First-principles data

formula, case, functional, remark, result
pristine Cu(111), "reaction Ru(acac)2(CO)2 → Ru(acac)(CO)2* + acac* (Ru(acac)2(CO)2 = bis(acetylacetonato)dicarbonylruthenium) at a full inhibitor layer of butanethiol (bound by BuSH → C4H9S* + ½ H2; 6.1 per nm²), 1.48 nm² cell, gas at 10 Pa", transition-state theory on optB88-vdW//r²SCAN+rVV10, "not checked against measurements; a surface atom is drawn up, over an unknown barrier; from a constrained structure, not a true saddle; its electronic state is in doubt; the final products' energy is unknown; with estimated vibrations", "log10 of the net rate per site in s⁻¹, ignoring competing reactions (150 °C) -25.7; log10 of the net rate per site in s⁻¹, ignoring competing reactions (250 °C) -21.2; log10 of the net rate per site in s⁻¹, ignoring competing reactions (350 °C) -18.1"
"model SiOCH: methylated a-SiO2, 2.8 Si-CH3 nm⁻², 1.4 OH nm⁻²", "bis(hexafluoroacetylacetonato)copper adsorbed on a full inhibitor layer of (dimethylamino)trimethylsilane (bound by SiMe3(NMe2) + H* → SiC3H9* + C2H7N; 0.7 per nm²), 1.45 nm² cell, gas at 10 Pa", transition-state theory on HSE06-D3(BJ)//r²SCAN+rVV10, not checked against measurements; crowded by its periodic images; one patch of a glass that a learned potential made; the slab may have a lower form; with estimated vibrations, "log10 of the equilibrium fractional coverage by the intact molecule, ignoring reactions (250 °C) -7.2"
amorphous HfO2 with 6.7×10¹⁴ OH/cm², "reaction OH* + Hhfac → hfac* + H2O (Hhfac = hexafluoroacetylacetone (enol)), 1.19 nm² cell, gas at 10 Pa", transition-state theory on optB88-vdW//r²SCAN+rVV10, not checked against measurements; one patch of a glass that a learned potential made; other bonds change too, log10 of the rate constant of desorption of the gaseous product in s⁻¹ (250 °C) 0.4
pristine W(110), "reaction Hf(MeCp)2Me2 → C14H19Hf* + H* (by C-H scission; Hf(MeCp)2Me2 = dimethylbis(methylcyclopentadienyl)hafnium) at a full inhibitor layer of acetylacetone (enol) (bound by Hacac → C5H7O2* + ½ H2; 2.7 per nm²), less one molecule per cell,, 1.48 nm² cell, gas at 10 Pa", transition-state theory on r²SCAN+rVV10, not checked against measurements; assumes that the H is carried off; with estimated vibrations, "log10 of the net rate per site in s⁻¹, ignoring competing reactions (150 °C) 1.7; log10 of the net rate per site in s⁻¹, ignoring competing reactions (250 °C) 3.7; log10 of the net rate per site in s⁻¹, ignoring competing reactions (350 °C) 3.8"
bare TiN(100), "reaction [C4H10N]* + Mo(CO)6 → [C4H10N]Mo(CO)5* + CO at a full inhibitor layer of butylamine (bound by BuNH2 → C4H10N* + ½ H2; 5.6 per nm²), less one molecule per cell,, 1.78 nm² cell", r²SCAN+rVV10, "not checked against measurements; from a constrained structure, not a true saddle", transition-state energy (relative to the separated reactants) 1.25 eV; activation barrier (from the adsorbed state) 1.73 eV
"hydroxylated wurtzite ZnO(0001), with 5.6 bridging OH per nm²", "reaction Ru(tmm)(CO)3 → RuC7H6O3* (in which the surface's O-H bond parts; Ru(tmm)(CO)3 = tricarbonyl(trimethylenemethane)ruthenium) at a full inhibitor layer of (dimethylamino)trimethylsilane (bound by SiMe3(NMe2) + H* → SiC3H9* + C2H7N; 2.8 per nm²), 1.44 nm² cell", HSE06-D3(BJ)//r²SCAN+rVV10, not checked against measurements; the polar slab has an unscreened field, transition-state energy (relative to the separated reactants) 1.44 eV; activation barrier (from the adsorbed state) 1.85 eV; reaction energy (from the separated reactants to the adsorbed products) 0.98 eV
bare Ru(0001), "reaction [C3H4F3S]* + Ru(EtCp)2 → EtCp* + [C3H4F3S]Ru(EtCp) (Ru(EtCp)2 = bis(ethylcyclopentadienyl)ruthenium) at a full inhibitor layer of CF3C2H4SH (bound by CF3C2H4SH → C3H4SF3* + ½ H2; 5.7 per nm²), less one molecule per cell,, 1.57 nm² cell, gas at 10 Pa", transition-state theory on rev-vdW-DF2//r²SCAN+rVV10, "not checked against measurements; an inhibitor lifts off the surface, over an unknown barrier; from a constrained structure, not a true saddle; includes a rearrangement of the surface; the final products' energy is unknown; the reference layer relaxed to a lower form; the top may be a constrained point on the way into the layer; with estimated vibrations", "log10 of the net rate per site in s⁻¹, ignoring competing reactions (150 °C) -43.3; log10 of the net rate per site in s⁻¹, ignoring competing reactions (250 °C) -35.3; log10 of the net rate per site in s⁻¹, ignoring competing reactions (350 °C) -29.9"
pristine Rh(111), "reaction Ru(EtCp)2 → Ru(EtCp)* + EtCp* (Ru(EtCp)2 = bis(ethylcyclopentadienyl)ruthenium) at a full inhibitor layer of aniline (bound by aniline → C6H6N* + ½ H2; 3.0 per nm²), 0.99 nm² cell, gas at 10 Pa", transition-state theory on r²SCAN+rVV10, "not checked against measurements; a product has no bond to the surface, and might desorb; an unconfirmed saddle; crowded by its periodic images; r2SCAN+rVV10's magnetism here may be an artefact; the inhibitors move aside, over an unknown barrier; the product can fall back, so it assumes a further step that takes 1 s; with estimated vibrations", "log10 of the net rate per site in s⁻¹, ignoring competing reactions (150 °C) -35.0; log10 of the net rate per site in s⁻¹, ignoring competing reactions (250 °C) -29.3; log10 of the net rate per site in s⁻¹, ignoring competing reactions (350 °C) -26.7"
"Si(100)-(2×1), with one H on each dimer atom", "reaction Si-H* + MoOCl4 → Si-(MoOCl4·H)*, 1.18 nm² cell, gas at 10 Pa", transition-state theory on r²SCAN+rVV10, this method missed its lab check on sticking probabilities; a higher saddle may lie on the way; an electron probably moves on adsorption; with estimated vibrations, log10 of the prefactor of the reaction from the adsorbed state in s⁻¹ (250 °C) 12.2; log10 of the rate constant of the reaction from the adsorbed state in s⁻¹ (250 °C) 6.0
amorphous MoO3 with 4.1 OH per nm² (a model of molybdenum's native oxide), "reaction O-H* + Ru(cymene)(chd) → O-Ru(chd)(cymene·H)* (Ru(cymene)(chd) = (1,3-cyclohexadiene)(p-cymene)ruthenium), 1.46 nm² cell", HSE06-D3(BJ)//r²SCAN+rVV10, not checked against measurements; a structure isn't fully relaxed; its electronic state is in doubt; one patch of a glass that a learned potential made, "reaction energy (from the separated reactants to the adsorbed products, with the surface annealed) -0.71 eV"